formula & case & method & remark & structural relaxation energy of the q = +1 state from the atomic positions of the q = 0 state [eV] & Huang–Rhys factor in charge state +1, starting from the geometry of charge state 0 & effective phonon frequency ħΩ for charge state +1 in the +1/0 configuration coordinate diagram [meV] & structural relaxation energy of the q = 0 state from the atomic positions of the q = +1 state [eV] & Huang–Rhys factor in charge state 0, starting from the geometry of charge state +1 & effective phonon frequency ħΩ for charge state 0 in the +1/0 configuration coordinate diagram [meV] \\
\hline
baddeleyite-type HfO$_2$ & vanadium dopant on a hafnium site, spin magnetic moments of 0 and 1 μB in charge states +1 and 0, respectively & HISS & such values missed their lab check & 1.13 & 31 & 31 & 1.34 & 41 & 28 \\